* RhCu<sub>7</sub> [P4/mmm, #123]: r2SCAN density 9.643 g/cm³, mean distance to the nearest neighbour 2.529 Å, lattice constant a 3.621 Å, lattice constant c 7.194 Å, mean distance from the Rh site to its 12 nearest neighbours 2.577 Å
* Nb<sub>3</sub>AsN [Pm-3m, #221]: r2SCAN density 8.172 g/cm³, mean distance to the nearest neighbour 2.280 Å, lattice constant a 4.212 Å, mean distance from the As site to its 12 nearest neighbours 2.978 Å
* Sr<sub>2</sub>NiAuP<sub>2</sub> [P-6m2, #187]: PBEsol density 6.478 g/cm³, mean distance to the nearest neighbour 2.617 Å, lattice constant a 4.091 Å, lattice constant c 8.716 Å, mean distance from the Ni site to its 3 nearest neighbours 2.362 Å
* TiZnB [P-3m1, #164]: r2SCAN density 5.537 g/cm³, mean distance to the nearest neighbour 2.250 Å, lattice constant a 2.986 Å, lattice constant c 9.636 Å, mean distance from the Zn site to its 12 nearest neighbours 2.870 Å
* indium(I) sulfide [C2/m, #12]: PBEsol density 5.823 g/cm³, mean distance to the nearest neighbour 2.669 Å, lattice constant a 13.00 Å, lattice constant b 3.844 Å, lattice constant c 6.129 Å, β of the conventional cell 103.0 °; vs lab value: In2S (phase not stated): density = 5.87 g/cm³
* Pb<sub>3</sub>Zn<sub>2</sub>SeTe<sub>4</sub> [R3m, #160]: PBEsol density 8.014 g/cm³, mean distance to the nearest neighbour 2.980 Å, lattice constant a 4.255 Å, lattice constant c 53.20 Å, mean distance from the Zn site to its 6 nearest neighbours 2.892 Å
* AgScS<sub>2</sub> [I-42d, #122]: HSE06 density 3.680 g/cm³, mean distance to the nearest neighbour 2.481 Å, lattice constant a 5.805 Å, lattice constant c 11.62 Å, mean distance from Sc to its 4 nearest neighbours 2.446 Å
* In<sub>2</sub>S<sub>2</sub>Te [I4<sub>1</sub>md, #109]: r2SCAN density 4.343 g/cm³, mean distance to the nearest neighbour 2.533 Å, lattice constant a 7.625 Å, lattice constant c 11.08 Å, mean distance from In to its 4 nearest neighbours 2.576 Å
* SrGa<sub>2</sub>P<sub>2</sub> [R-3m, #166]: HSE06 density 4.273 g/cm³, mean distance to the nearest neighbour 2.573 Å, lattice constant a 3.920 Å, lattice constant c 25.32 Å, mean distance from the Ga site to its 4 nearest neighbours 2.455 Å
* Ga<sub>3</sub>As<sub>3</sub>Te<sub>4</sub>Se<sub>2</sub> [P-1, #2]: PBEsol density 6.379 g/cm³, mean distance to the nearest neighbour 2.818 Å, lattice constant a 7.040 Å, lattice constant b 7.049 Å, lattice constant c 7.070 Å, mean distance from the As site to its 6 nearest neighbours 2.864 Å
* InGaMgO4 [R3m]: r2SCAN density 5.556 g/cm³, mean distance to the nearest neighbour 1.986 Å, lattice constant a 3.343 Å, lattice constant c 25.28 Å, mean distance from the Mg site to its 4 nearest neighbours 1.980 Å
* TaNi<sub>2</sub>Al [Fm-3m, #225]: r2SCAN density 10.34 g/cm³, mean distance to the nearest neighbour 2.570 Å, lattice constant a 5.935 Å, mean distance from the Ta site to its 8 nearest neighbours 2.570 Å; vs lab value: a = 5.949 Å (Cu2MnAl type)
* Zn2Sb2O7 [C2/m]: PBEsol density 5.117 g/cm³, mean distance to the nearest neighbour 1.931 Å, lattice constant a 6.223 Å, lattice constant b 9.605 Å, lattice constant c 5.289 Å, β of the conventional cell 93.30 °
* HgCuSe<sub>2</sub> [P3m1, #156]: r2SCAN density 7.210 g/cm³, mean distance to the nearest neighbour 2.459 Å, lattice constant a 4.035 Å, lattice constant c 13.79 Å, mean distance from the Cu site to its 4 nearest neighbours 2.410 Å
* SrMgCu<sub>2</sub>As<sub>2</sub> [P-3m1, #164]: PBEsol density 5.789 g/cm³, mean distance to the nearest neighbour 2.596 Å, lattice constant a 4.148 Å, lattice constant c 7.484 Å, mean distance from the Mg site to its 12 nearest neighbours 2.846 Å
* Zr<sub>3</sub>TaN [Pm-3m, #221]: r2SCAN density 8.582 g/cm³, mean distance to the nearest neighbour 2.432 Å, lattice constant a 4.492 Å, mean distance from the Zr site to its 2 nearest neighbours 2.246 Å
* InGa<sub>4</sub>N<sub>3</sub>Sb<sub>2</sub> [R3m, #160]: r2SCAN density 6.401 g/cm³, mean distance to the nearest neighbour 2.254 Å, lattice constant a 3.281 Å, lattice constant c 56.71 Å, mean distance from the N site to its 4 nearest neighbours 2.026 Å
* Ba<sub>2</sub>Au<sub>2</sub>Zn [Immm, #71]: r2SCAN density 8.181 g/cm³, mean distance to the nearest neighbour 2.975 Å, lattice constant a 4.372 Å, lattice constant b 7.025 Å, lattice constant c 9.700 Å, mean distance from the Au site to its 2 nearest neighbours 2.691 Å
* ordered BaYAs<sub>0.5</sub>P<sub>0.5</sub> [Imma, #74]: r2SCAN density 4.201 g/cm³, mean distance to the nearest neighbour 3.089 Å, lattice constant a 6.390 Å, lattice constant b 6.392 Å, lattice constant c 21.61 Å, mean distance from the Y site to its 8 nearest neighbours 3.057 Å
* K2SnHfTe4 [P2/m]: r2SCAN density 5.327 g/cm³, mean distance to the nearest neighbour 3.096 Å, lattice constant a 7.827 Å, lattice constant b 4.374 Å, lattice constant c 8.411 Å, β of the conventional cell 106.5 °
* K2InBiI6 [R3]: HSE06 density 4.006 g/cm³, mean distance to the nearest neighbour 3.217 Å, lattice constant a 8.626 Å, lattice constant c 22.45 Å, mean distance from I to its 4 nearest neighbours 3.436 Å
* VSn [P2<sub>1</sub>3, #198]: r2SCAN density 7.971 g/cm³, mean distance to the nearest neighbour 2.649 Å, lattice constant a 5.209 Å, shortest distance from Sn to another atom 2.649 Å
* Sc<sub>2</sub>RuIr [Fm-3m, #225]: r2SCAN density 9.664 g/cm³, mean distance to the nearest neighbour 2.776 Å, lattice constant a 6.410 Å, mean distance from the Ir site to its 8 nearest neighbours 2.776 Å
* WTaPd4 [P4/mmm]: PBEsol density 14.52 g/cm³, mean distance to the nearest neighbour 2.743 Å, lattice constant a 2.777 Å, lattice constant c 11.73 Å, mean distance from the Ta site to its 12 nearest neighbours 2.768 Å